At the rev-vdW-DF2 level, Si₃Ge₂ (space group R-3m) (remark: doubtful: it includes the strain energy of another functional's geometry) shows a formation energy of 0.50 eV/atom. At the DFT-PBEsol level, Sr₂HfFeO₆ (space group Fm-3m) (-0.8% biaxial strain in the (001) plane) shows a calculated band gap of 0.00 eV. According to DFT-PBEsol, Ba₂AlTaO₆ (space group P4/mmm) (+2% biaxial strain in the (001) plane) (remark: doubtful) has a mean electronic relative permittivity of 5.010. According to PW91, ScNb₂ (space group P6₃/mmc) has a calculated band gap of 0.00 eV. According to DFT-PBE, half-Heusler YNiBi has a bulk modulus of 80 GPa. According to PBE+D3(BJ), Ga₄TeSe₂S (space group P3m1) (+0.5% uniaxial strain along [11-20]) has a hole mass (harmonic mean over directions) of 0.262 m_e, an energy relative to the unstrained cell of 0.126 meV/atom and a uniaxial stress, positive in tension of 0.401 GPa. In experiments on Ru2Si3 (orthorhombic, Pbcn), the electron mass is 3.9 m_e (Hall mobility and Seebeck). According to DFT-PBEsol, tetragonal Ru₂Si₃ has an electron effective mass of 1.44 m_e. According to DFT-PBE, a sheet of GeS (+0.5% biaxial strain in its plane) has an electron affinity of 3.33 eV. According to PET-OMAD-S (machine-learned potential), a nanosheet of ZrSeTe (+2% biaxial strain in its plane) has an energy relative to the unstrained cell of 5.574 meV/atom and a mean in-plane stress, positive in tension of 1.038 N/m. According to DFT (LDA), NaZn₂Al₂ (space group I4/mmm) has a density of states within about 0.2 eV of the Fermi level of 0.339 states/eV per atom. According to DFT-PBEsol, K₂PtH₄ (space group I4/mmm) (-1.6% uniaxial strain along [100]) has a volume of 17.7 Å³/atom. At the DFT-PBE level, Ta₄Co₇Cu (space group C2/m) (remark: doubtful: it includes the strain energy of another functional's geometry) shows a formation energy of -0.15 eV/atom. According to DFT-PBE, a nanosheet of AsSbSTe₂ (+0.8% biaxial strain in its plane) (remark: doubtful) has an ionization potential of 5.91 eV. According to MACE-MPA-0 (machine-learned potential), MnNi₄ (space group R-3m) has an elastic constant C44 of 70.87 GPa, a Poisson's ratio (Hill average) of 0.298, a longitudinal speed of sound in a polycrystal of 5.622 km/s, a transverse speed of sound in a polycrystal of 3.016 km/s and an elastic Debye temperature of 449.6 K. According to WC, NiZnInSb (space group P3m1) (+0.5% biaxial strain in the (0001) plane) has a density of states within about 0.2 eV of the Fermi level of 0.399 states/eV per atom and a mean Fermi velocity of 7.631 10⁵ m/s. At the DFT (LDA) level, MnFe₂Co₄Ni₅ (space group Pmmm) (+1.2% uniaxial strain along [001]) shows a density of states within about 0.4 eV of the Fermi level of 1.214 states/eV per atom, a spin polarisation near the Fermi level of -8.18 % and a largest spin moment on one atom of 2.585 μB.